Simulation summary

[HSE] hydrogen interstitial near the interface between monoclinic HfO₂(001) and amorphous SiO₂, 1.5 Å from interface 1 in a-SiO₂, bonded to 1 O for q = +1 and to 1 Si for q = -1 (remark: one site in one model; a metastable level; the H stays a proton, with its electrons on the stack's own atoms; this method missed its lab check): +1/0 transition energy with respect to the valence-band top of monoclinic HfO₂ = 5.27 eV, ε(+1/0) below the conduction band minimum of monoclinic HfO₂ = 0.41 eV, ε(+1/0) − E_VBM, a-SiO₂ = 5.81 eV, thermodynamic transition level (+1/0), energy below the conduction band minimum of amorphous SiO₂ = 1.66 eV, 0/-1 transition energy with respect to the valence-band top of monoclinic HfO₂ = 2.93 eV, ε(0/-1) below the conduction band minimum of monoclinic HfO₂ = 2.75 eV